Simulation summary

Crystal	Symmetry	Theory	Onset of direct absorption at 1 per μm [eV]	Calculated onset above band gap [eV]	Onset of direct absorption at 10 per μm [eV]	Direct absorption at 589 nm [per μm]	Efficiency of an ideal solar cell 0.5 μm thick by direct absorption [%]
BaGeS₃	P2₁/c	r²SCAN+rVV10 shifted to the HSE06 gap	3.20	0.28	3.55	0.00	2.7
CsKNaCl3	P21/m	r²SCAN+rVV10 shifted to the HSE06 gap	6.25	0.19	7.15	0.00	0.0
RbLiTiO₃	Cmcm	r²SCAN shifted to the HSE06 gap	5.25	0.12	5.38	0.00	0.0
Na6CdO4	P42/nmc	r²SCAN shifted to the HSE06 gap	2.89	0.05	3.38	0.00	5.8
Cs₃UCl₆	P2₁/c	r²SCAN+U shifted to the HSE06 gap	3.17	0.23	3.31	0.00	2.2
Ra₂SrSe₃	P3̄m1	r²SCAN+rVV10 shifted to the HSE06 gap	3.22	0.26	3.49	0.00	2.4
hafnium pyroarsenate	P2₁/c	r²SCAN shifted to the HSE06 gap	6.65	0.40	7.00	0.00	0.0
Na₂LiTaS₄	P4̄2m	r²SCAN+rVV10 shifted to the HSE06 gap	4.32	0.16	4.34	0.00	0.0